DFT results

| Crystal | System | Functional | Remark | Result |
|---|---|---|---|---|
| fluorine solute at the Σ9 (114)[1-10] coincidence-site-lattice symmetric tilt boundary in bcc tungsten | one solute per 0.85 nm² of boundary area | PBEsol | the same calculation in r2SCAN missed its lab check | minimum segregation energy over all sites, relative to a substitutional site in bulk W (negative if bound) -3.27 eV |
| amorphous In-Ga-Zn oxide (In:Ga:Zn = 4:1:1) | In atom (neighbours O at 2.07, 2.13, 2.15, 2.16, 2.24 and 2.37 Å; nearest metal Zn at 2.94 Å; 2.81 Å from the defect) at interstitial H (charge +1; as a hydroxyl; nearest metals In at 2.5 Å, In at 2.6 Å, In at 2.8 Å, Ga at 3.1 Å and In at 3.1 Å) | r²SCAN | such values missed their lab check, which had only other elements; a learned potential made the glass | nuclear quadrupole interaction constant C_Q(¹¹⁵In) 232 MHz; quadrupolar asymmetry 0.74 |
| amorphous In-Ga mixed oxide with a molar In-to-Ga ratio of 1:1 | O atom (bonded to 2 In and 1 Ga; 3.08 Å from the defect) at an O vacancy holding one H (charge +1; as H on metal; the missing O was bonded to 1 In and 3 Ga; nearest metals Ga at 1.8 Å, In at 2.0 Å, Ga at 2.5 Å, Ga at 2.7 Å and Ga at 3.0 Å) | LAK on r2SCAN geometries | such values missed their lab check; a learned potential made the glass | ¹⁷O NMR quadrupolar coupling parameter C_Q 5.75 MHz |
| dissociation of BOCl2 into BOCl and Cl in the gas phase | - | ωB97M-V//ωB97X-D3(BJ) | not checked against measurements | BDE at 0 K 1.11 eV |